ordered NiGe0.125Si0.875 [P-1] was studied in DFT-r2SCAN, where its enthalpy of formation equals -0.44 eV/atom.